At the GGA-PBEsol level, ZnAg5Nb2S8 [P1] (near pair) shows an interaction energy of the pair (negative for attraction) of 0.114 eV.